Simulation summary

* reconstructed amorphous SiO2 with free OH, plus 5.5 HF per nm², recoil ejection of HF from the surface, HF kicked as a whole along the outward surface normal, no covalent bonds to the surface, F 2.78 Å below the highest atom, 1.45 nm² cell, 0 K: r2SCAN (remark: a learned potential made the glass) F-H bond length within the group (before the kick) 0.98 Å, H-O distance at its nearest contact with the surface (before the kick) 1.48 Å, total Bader charge of the group (before the kick) -0.07 e, Bader charge of the kicked F (before the kick) -0.85 e